KNi2Se2 (I4/mmm), Mn_Ni, 1 in every 10 substituted by PBEsol => substitution energy -0.37 eV
Cd2SeTe (R3m), Sb substituting for Te, under -1.2% of biaxial strain in the (0001) plane ({111} on the underlying cubic axes), 1 in 7 by PBE => calculated gap between filled and empty levels 0.000 eV